DFT results

At the LDA level, PbCdTe2 in P3m1 (at 1 GPa) shows a cell length a of 4.449 angstrom, a unit-cell parameter c of 8.539 angstrom, a density of 6.522 g/cm³, a mean distance to the closest neighbouring atom of 2.811 angstrom, a shortest Te–neighbor distance in the first coordination shell of 2.727 angstrom and a distance from tellurium to the furthest atom in its first coordination sphere of 2.997 angstrom. According to MACE-MPA-0 (machine-learned potential), LuDyFe4 in F-43m has a polycrystalline P-wave velocity of 4.002 km s⁻¹, a polycrystalline shear wave velocity of 2.038 km s⁻¹ and a Debye temperature from elastic constants of 271.0 K.